Compound	Case	Theory	Remark	Result
Br/Ge(111) at a coverage of one Br on every top-layer Ge atom	etch step Br2(g) → Br (on a further Br) + Br (on the site's neighbour Br and a further Br), with none of the surface's bonds parted (the first reaction of Br2 near the Ge-Ge back bond of (*Ge)3GeBr), 1.25 nm² cell	rev-vdW-DF2//r2SCAN+rVV10	r2SCAN+rVV10 missed its lab check on barriers; a lower path may exist; another bond may react more easily	activation energy E_a with respect to the adsorbed reactant state 1.74 eV; transition-state energy minus the sum of the isolated reactant energies 1.49 eV; reverse barrier height 0.36 eV; overall activation barrier ΔE‡ (largest uphill difference between any state and a subsequent one) 1.74 eV
β-Si3N4(0001) with 6.0 NH2 and 6.0 NH per nm²	etch step (*N)SiF3 + H(g) → *N• + SiHF3(g) (H• breaking the last Si-N back bond, from the Si side; once the site has reacted with 2 HF), 1.50 nm² cell	HSE06-D3(BJ)//r2SCAN+rVV10 with a CCSD(T) cluster correction	this method missed its lab check on barriers; a lower path may exist; any barrier to the etchant's arrival is left out; semilocal DFT tends to lower or remove radicals' barriers; the saddle covers only a later part of the step	activation energy E_a with respect to the adsorbed reactant state 1.02 eV; transition-state energy minus the sum of the isolated reactant energies 1.02 eV; overall activation energy (maximum energy rise from any state to any later state, desorption included) 1.02 eV
α-cristobalite SiO2(101) with 4.9 single silanols per nm²	reaction O-Ni(iPr-amd)* + H2O + H2O → O-Ni(OH)* + HiPr-amd + H2O (co-reactant's ligand exchange; following O-H* + Ni(iPr-amd)2 → O-Ni(iPr-amd)* + HiPr-amd; the grafted Ni is bonded to one O and one OH of the surface; iPr-amd = N,N'-diisopropylacetamidinato), 1.63 nm² cell	ωB97M-V//r2SCAN+rVV10	r2SCAN+rVV10 missed its lab check on barriers; a higher saddle may lie on the way; a spin crossing wasn't calculated; the reference surface isn't in its lowest form; the reference surface relaxed to a lower form	energy barrier measured from the adsorbed state 0.71 eV; ΔE‡ measured from the infinitely separated reactants -0.87 eV; ΔE‡_rev (adsorbed products) 0.59 eV; overall activation energy, largest rise from any state to a later one, with desorption included 2.21 eV
bromine-passivated Si(100)-2×1 surface with one bromine atom on each dimer atom	etch step (*Si)2SiBr2 + HCl(g) → (*Si)SiBr2Cl + *SiH (HCl breaking the Si-Si back bond; once the site has reacted with 1 Br2), 1.18 nm² cell	r2SCAN+rVV10	this method missed its lab check on barriers; a barrierless path may exist; a lower path may exist; includes the strain of a crowded layer; one ligand starts as a bridge to another atom	activation energy E_a with respect to the adsorbed reactant state 2.10 eV; transition-state energy minus the sum of the isolated reactant energies 1.88 eV; reverse barrier height 1.63 eV
clean Ge(001)-(2×1) apart from the reaction site	reaction CH3* + H* → CH4(g) (recombinative desorption) at neighbouring atoms of two dimers in one row (Ge-CH3 and Sn-H), 2.56 nm² cell	rev-vdW-DF2//r2SCAN+rVV10	r2SCAN+rVV10 missed its lab check on barriers	E_a 2.10 eV; ΔE‡_rev (adsorbed products) 2.10 eV
fluorinated α-Al2O3(0001), with 15.3 F per nm²	ligand transfer F* + SiCl(CH3)3 → Cl* + SiF(CH3)3, which hands Cl to a top Al atom (originally bonded to 3 O and 3 F), 1.37 nm² cell	ωB97M-V//r2SCAN+rVV10	r2SCAN+rVV10 missed its lab check on barriers; a lower path may exist; a surface atom is also pulled from its site	energy barrier from the adsorbed state 2.70 eV; relative energy of the transition state, with the separated reactants as zero 2.35 eV; reverse activation barrier relative to an intermediate 2.57 eV; overall energy barrier, desorption included (largest energy rise from any state to any later state) 2.72 eV
slab of Si0.5Ge0.5(100) with OH and H bonded to the Si and Ge atoms of each dimer, respectively, on alternating sides of the row	etch step (*Ge)(*GeH)(*Si)Si(OH) + HF(g) + HF(g) → (*Ge)(*Si)SiF(OH) + *GeH2 + HF(g) (HF breaking the Si-Ge dimer bond, with a second HF as the proton's relay), at the Si that starts bonded to O at 1.66, Si at 2.36, Ge at 2.40 and Ge at 2.46 Å, whose 2.46 Å bond breaks, 1.22 nm² cell	rev-vdW-DF2//r2SCAN+rVV10	r2SCAN+rVV10 missed its lab check on barriers; a higher saddle may lie on the way; one random arrangement of the alloy	activation energy E_a with respect to the adsorbed reactant state 1.46 eV